First-principles data

1. sapphire (alumina), H_i–Vac_O, charge 0, spin 1/2, about C1 symmetry, nucleus: Al with 5 O at 1.87 to 2.02 Å, with the most spin: r2SCAN on HSE06 geometries (remark: this charge is never the stable one; the isotropic part lacks core polarization) isotropic ²⁷Al hyperfine coupling a 817 MHz, axial ²⁷Al hyperfine coupling b (A∥ = a + 2b) 30.4 MHz